dried amorphous SiO2, with strained, exposed Si and 1.4 free OH per nm², reaction O-H* + Si2Cl6 → O-Si(SiCl3)Cl2* + HCl (first ligand exchange; SiCl3 = trichlorosilyl), 1.45 nm² cell
functional: transition-state theory on HSE06-D3(BJ)//r²SCAN+rVV10 with a CCSD(T) cluster correction
remark: r2SCAN+rVV10 missed its lab check on barriers; one patch of a glass that a learned potential made
log10 of the pseudo-first-order rate constant (s⁻¹) for reaction of a free site with the gas at 1 Torr and 100 °C: -3.2
log10 of the pseudo-first-order rate constant (s⁻¹) for reaction of a free site with the gas at 1 Torr and 200 °C: -2.8
log10 of the pseudo-first-order rate constant (s⁻¹) for reaction of a free site with the gas at 1 Torr and 300 °C: -2.5
log10 of the pseudo-first-order rate constant (s⁻¹) for reaction of a free site with the gas at 1 Torr and 400 °C: -2.2

amorphous Ga-Zn oxide (Ga:Zn = 1:2), Ga atom (bonded to 4 O at 1.82 to 1.86 Å) (the higher in coupling of 2 such), defect-free, quenched sample 7
functional: r2SCAN meta-GGA
remark: such values missed their lab check; a learned potential made the glass
⁷¹Ga quadrupole coupling C_Q (eQV_zz/h): 10.9 MHz
η (EFG): 0.59